| crystal | symmetry | case | method | electron affinity χ [eV] |
|---|---|---|---|---|
| (11-20) NaBiSeTe surface | R3m | 4.4 Å thick film | HSE06 | 2.93 |